Simulation summary

MgCd2HgSe4 in I-42m, -2.4% biaxial strain in the (001) plane | GLLB-SC | computed E$_g$^dir: 1.596 eV
Sc2C in P-3m1, -1% biaxial strain in the (0001) plane | PET-OMat-S (machine-learned potential) (remark: without LO-TO splitting) | highest Γ-point phonon frequency: 466 cm⁻¹
BaTaNO$_2$ in P4mm, tetragonal | hybrid DFT (HSE06) (remark: doubtful: two programs disagree under PBEsol) | computed E$_g$^dir: 2.765 eV
CuGaSTe in I2$_1$2$_1$2$_1$, orthorhombic | DFT (LDA) | ΔH$_f$: -0.4 eV atom⁻¹
IrPTe in Pmn2$_1$, orthorhombic | PET-OMat-S+D3(BJ) (machine-learned potential) | ΔH$_f$: -0.5 eV atom⁻¹
NiSi2 in Fm-3m, -1.5% biaxial strain in the (110) plane | CHGNet 0.3.0 (machine-learned potential) | E$_{strained}$ − E$_{unstrained}$: -1.669 meV/atom | average in-plane normal stress (+ tensile, − compressive): 0.195 GPa
ordered Hg$_{0.2}$Zn$_{0.8}$Te in R3m, rhombohedral, at p = 0.5 GPa | hybrid DFT (HSE06) | atomic volume: 30 Å^3/atom
Sr2MnWO6 in I4/m | PET-OMat-S (machine-learned potential) (remark: not the ground state) | lowest Γ-point phonon frequency excluding acoustic modes (imaginary reported as negative): -56.34 cm⁻¹
ordered Ba$_{0.5}$Sr$_{0.5}$PbO$_3$ in Imm2, orthorhombic | DFT (LDA) | average electron effective mass: 0.47 mₑ
Ge$_2$BiNbO$_6$ in R3, rhombohedral | vdW-DF2 | atomic volume: 17 Å^3/atom
Au$_2$GeO$_3$ in Cc, monoclinic | hybrid DFT (HSE06) | computed band gap: 1.6 eV
elemental nitrogen (N) in P4$_2$/mnm, tetragonal | CHGNet 0.3.0+D3(BJ) (machine-learned potential) | lowest Γ-point phonon frequency excluding acoustic modes (imaginary reported as negative): 18.47 cm⁻¹